First-principles data

At the PBE level, ZrWN$_2$ (P$\bar{6}$m2) shows a DOS near E$_F$ (about ±0.2 eV) of 0.146 states/eV per atom and a mean carrier speed at the Fermi energy of 2.824 10⁵ m/s.
According to r²SCAN, Cr4MnFeB4 (P4/m) has a DOS near E$_F$ (about ±0.2 eV) of 0.561 states/eV per atom, a spin polarization ratio near the Fermi energy of 13.93 % and a largest local magnetic moment (spin contribution) of 2.069 μB.
At the PBE level, IrPt$_3$GeSi$_3$ (Pm) shows a DOS near E$_F$ (about ±0.2 eV) of 0.259 states/eV per atom.
At the PBEsol level, B3NAsSb (P3m1) shows a DOS near E$_F$ (about ±0.2 eV) of 0.136 states/eV per atom.